Formula	Space group	Functional	Result
Ca5Sn2	#66	r²SCAN	resistivity–mean free path product along the worst axis 366 ×10⁻¹⁶ Ω m²
HoAu3Al7	#167	r²SCAN	resistivity–mean free path product along the worst axis 65.2 ×10⁻¹⁶ Ω m²
cobalt (Co)	#191	r²SCAN	resistivity–mean free path product along the worst axis 7.16 ×10⁻¹⁶ Ω m²; current spin polarisation P 46 %
MnPt2Cu	I4/mmm	r²SCAN	resistivity–mean free path product along the worst axis 13.8 ×10⁻¹⁶ Ω m²
V2Ni3Si	#166	r²SCAN	resistivity–mean free path product along the worst axis 34.1 ×10⁻¹⁶ Ω m²
BaCu2BiSb	#129	r2SCAN+rVV10	resistivity–mean free path product along the worst axis 59.6 ×10⁻¹⁶ Ω m²
Ba2IrGaN	#123	r2SCAN+rVV10	resistivity–mean free path product along the worst axis 28.3 ×10⁻¹⁶ Ω m²
YMgCo	#63	r²SCAN	resistivity–mean free path product along the worst axis 31.1 ×10⁻¹⁶ Ω m²
HfCrMn	Pm	r²SCAN	resistivity–mean free path product along the worst axis 36.9 ×10⁻¹⁶ Ω m²; current spin polarisation P 21 %
Ti3NbZn4	Pmmm	r²SCAN	resistivity–mean free path product along the worst axis 44.9 ×10⁻¹⁶ Ω m²
SrLa2Si6	#191	r²SCAN	resistivity–mean free path product along the worst axis 23.3 ×10⁻¹⁶ Ω m²
Ac4SiS3	I4/mmm	r2SCAN+rVV10	resistivity–mean free path product along the worst axis 28.6 ×10⁻¹⁶ Ω m²